Computed values

4H-SiC (P63mc) with Mn on 6.25% of the C sites (3.0×10²¹ cm⁻³), periodic array of neutral dopants, site beside 4 Si (hexagonal), at the undoped r2SCAN lattice, site symmetry m, no spin-orbit coupling by r²SCAN (remark: not checked against measurements; another form is close in energy, and other methods may prefer it; the conduction band edge is ill-defined) → shift on doping of the fourth-lowest level into which the conduction band edge splits (minority spin) 0.484 eV, spectral weight of the fourth-lowest level into which the conduction band edge splits (minority spin) 9 %
F-43m 3C-SiC with Mn impurities filling 3.12% of the C sites (N_Mn = 1.5×10²¹ cm⁻³), neutral-dopant supercell, cell held at the pristine r2SCAN lattice, mirror-only site symmetry, spin-orbit coupling omitted by r²SCAN (remark: not checked against measurements; another form is close in energy, and other methods may prefer it) → shift on doping of the fourth-lowest level into which the conduction band edge splits (minority spin) 0.422 eV, spectral weight of the fourth-lowest level into which the conduction band edge splits (minority spin) 37 %
V-doped 2H-WSe2 (P63/mmc, 12.5% of W sites substituted, 2.0×10²¹ cm⁻³), bulk layered structure, periodically repeated neutral impurities, r2SCAN+rVV10 lattice of the pure host, spin-orbit coupling not included by TASK on r2SCAN+rVV10 geometries (remark: not checked against measurements) → shift on doping of the fourth-lowest level into which the conduction band edge splits (majority spin) 0.157 eV, spectral weight of the fourth-lowest level into which the conduction band edge splits (majority spin) 12 %